Within a mean-field microkinetic model on optB88-vdW//rev-vdW-DF2 (worse than guessing on published processes), W deposition on an W(110) substrate by thermal ALD with sequential exposures to WOCl₄ and then HCOOH (doses: 10 Pa for 2 s then 100 Pa for 10 s, with 5 s purges) (remark: this model missed its lab check; saturation is unsure, as dense layers rebuild the surface; no growth of W, with solid C favoured; that may be false, as this functional puts deposition too far uphill) is found to have a net W loading per cycle at T = 100 °C of 0.00 atoms/nm².